Simulation summary

O-vacancy defect in amorphous InGaZnO4 / DD-PBE0 (remark: a learned potential made the glass; not checked against measurements; some of its traps are shallow in r2SCAN, and may ionise in a larger cell) / σ[ε(+2/0)], site-to-site: 0.32 eV / SD of the (+2/0) CTL over sites, with any downhill hop taken in both charge states: 0.34 eV / site-to-site standard deviation of the ε(+2/0) charge-transition level, both charge states at the same site: 0.34 eV
F_O in amorphous In-Ga-Zn-O (In:Ga:Zn = 2:3:1) / HSE06 (remark: a learned potential made the glass; not checked against measurements; some of its traps are shallow in r2SCAN, and may ionise in a larger cell) / σ[ε(+1/-1)], site-to-site: 0.40 eV